DFT results

oxygen vacancy near the a-Al2O3/a-InGaZn4O7 interface, 3.7 Å into the amorphous InGaZn4O7 from interface 1, at a site bonded to 1 In + 3 Zn / r2SCAN (remark: one site in one model; a metastable level in HSE06; the glass itself may hold the carrier; the same calculation in HSE06 missed its lab check) / Fermi level above the amorphous InGaZn4O7 VBM at which charge states +1 and 0 have equal formation energy 0.82 eV